DFT results

crystal  symmetry  case  functional  remark  result
β-Si₃N₄  -  complex formed by a nitrogen-site vacancy and germanium at the silicon position, charge 0, spin 1/2, on the N site with 3 Si at a mean 1.73 Å, about Cs symmetry, nucleus: N with 2 Si at 1.72 Å and 1 Ge at 1.95 Å, 3.02 Å from the atom with the most spin  PBEsol on HSE06 geometries  -  ¹⁴N isotropic hyperfine coupling constant 17.6 MHz; ¹⁴N anisotropic hyperfine constant b (A∥ = a + 2b) 1.86 MHz; CQ(¹⁴N) -2.66 MHz; local spin population from Voronoi analysis 0.042 electrons
α-GaN  -  antisite gallium on the nitrogen sublattice, charge 0, spin 1, about C3v symmetry, nucleus: N with 4 Ga at 1.92 to 1.97 Å, 3.39 Å from the atom with the most spin, mean of 3 alike  DD-PBE0 on HSE06 geometries  -  ¹⁴N isotropic hyperfine coupling constant 3.01 MHz; ¹⁴N anisotropic hyperfine constant b (A∥ = a + 2b) 0.94 MHz; local spin population from Voronoi analysis 0.033 electrons
w-AlN  -  nitrogen-site vacancy, charge +2, spin 1/2, about C3v symmetry, nucleus: N with 4 Al at 1.84 to 1.91 Å, 1.84 Å from the atom with the most spin, mean of 3 alike  r2SCAN on HSE06 geometries  in a test radical the isotropic part was over 25% off the all-electron value  ¹⁴N isotropic hyperfine coupling constant 6.10 MHz; ¹⁴N anisotropic hyperfine constant b (A∥ = a + 2b) 1.85 MHz
Si2N2O  Cmc21  O on N's site, charge 0, spin 1/2, about C1 symmetry, nucleus: N with 3 Si at 1.73 to 1.74 Å, 2.67 Å from the atom with the most spin  HSE  this charge is never the stable one  ¹⁴N isotropic hyperfine coupling constant 8.47 MHz; ¹⁴N anisotropic hyperfine constant b (A∥ = a + 2b) 2.54 MHz; CQ(¹⁴N) -1.99 MHz; EFG asymmetry parameter η 0.04; local spin population from Voronoi analysis 0.057 electrons; PAW-sphere s spin population of the atom 0.003 electrons